Within r²SCAN+U, Na2AgUCl8 (P2/m, no. 10) is found to have a heat of formation of -1.69 eV/atom.
Pd3PtAu4 (I4/mmm, no. 139) was studied in r²SCAN, where its heat of formation equals -0.05 eV/atom.
Within r²SCAN, YCoNiGe2 (I-4m2, no. 119) is found to have a heat of formation of -0.66 eV/atom.
CsNpNbO6 (Imma, no. 74) was studied in r²SCAN+U, where its heat of formation equals -2.88 eV/atom.
NbFeRh14 (P4/mmm) was studied in r²SCAN, where its heat of formation equals -0.15 eV/atom.
Within r²SCAN+U, Zn3Ni2Mn4O12 (C2/c, no. 15) is found to have a heat of formation of -1.79 eV/atom.
Cs3SrPb2Cl9 (P-3m1, no. 164) was studied in r²SCAN+rVV10, where its heat of formation equals -2.09 eV/atom.
Within r²SCAN, SrYIn4O8 (R3m, no. 160) is found to have a heat of formation of -2.24 eV/atom.